First-principles data

crystal  symmetry  theory  remark  energy relative to the C2/m (form 1) structure [meV/atom]
Au1 Se1  P6₃/mmc  LDA  doubtful: it includes the strain energy of another functional's geometry  176.3